compound  space group  functional  average volume per atom [Å3/atom]
EuMg2Pd9  R-3m, No. 166  PBE+U  18